formula & symmetry & case & functional & tensile surface stress averaged over directions [N/m] \\
\hline
(101) L10 CoNi surface & - & terminated by CoNi over CoNi & r2SCAN & 2.2 \\
(011) MnP-type palladium monogermanide surface & Pnma & terminated by Ge over Pd & r2SCAN & 0.3 \\
(010) SrB$_2$S$_4$ surface & P2$_1$/c & terminated by S over B & r2SCAN & 0.5 \\
Sc$_2$IrPt intermetallic & P4/mmm & (001) facet, terminated by a half-occupied layer of Pt over Sc & r2SCAN & 2.1 \\
(110) trirutile CrTa$_2$O$_6$ surface & P4$_2$/mnm & terminated by 3 O over Cr$_2$Ta$_4$O$_6$ & r2SCAN & 0.8 \\
CePdIn4 & Cmcm & (001) surface, ending in half a plane of In over In and CePdIn & r2SCAN & 0.9 \\
(100) Heusler Pd$_2$MnSn surface & - & terminated by a half-occupied layer of Pd over MnSn & r2SCAN & 1.1 \\
CoPtO2 & R-3m & (10-11) surface, ending in half a plane of Co over O & r²SCAN+U & 0.6 \\
HfCo$_2$Si$_2$ (hafnium cobalt silicide) & I4/mmm & (001) facet, terminated by a half-occupied layer of Hf over Si & r2SCAN & 1.1 \\
Sc2ZrN & Immm & (001) surface, ending in Sc over ZrN & r2SCAN & 1.0 \\
(100) Cu3Au-type TaIr$_3$ surface & - & terminated by a half-occupied layer of Ir over TaIr & r2SCAN & 2.5 \\
(001) primitive tetragonal YRh$_4$B$_4$ surface & - & terminated by a half-occupied layer of Y over Rh$_2$B$_2$ & r2SCAN & 2.0 \\